At the r²SCAN level, an In atom (bonded to 6 O at 2.17 to 2.45 Å) in InGaZnO4 quenched into the amorphous state at 3 K ps⁻¹ (quenched, defect-free, sample ID 8) (remark: such values missed their lab check, which had only other elements; a learned potential made the glass) shows a ¹¹⁵In nuclear quadrupole coupling constant (C_Q) of -130 MHz and an asymmetry parameter η of the electric field gradient tensor of 0.42.